HISS gives a near-interface Ga dangling bond backed by three N, SiO2 on the polar faces of Al0.25Ga0.75N (0.6 Å into the Al0.25Ga0.75N from interface 1, the metal face, (0001), of Al0.25Ga0.75N against SiO2, total charge 0, reaction: among the atoms of Ga-H + H′2, a step that breaks Ga-H and H-H and forms Ga-O and H-H) (remark: one path at one site in one model; the H2 is bound to the site; the products have a lower arrangement; not checked against measurements) a total-energy change from initial to final state of 0.61 eV.